compound, case, functional, intrinsic atomic orbital partial charge on the central germanium atom [e], intrinsic atomic orbital (IAO) charge of the departing germanium [e], WBI of the newly formed Ge–F bond
second intermediate in the aqueous cleavage of the Ge-Ge bond of Ge(GeH3)(OH)2-GeH3 (a cluster model of germanium) by HF2⁻, "4 further explicit waters, etchant at 1 mol/L, associative path; at this point: with the bond broken and a new group on the center", ωB97M-V/SMD//B3LYP-D4, 1.38, -0.38, 0.60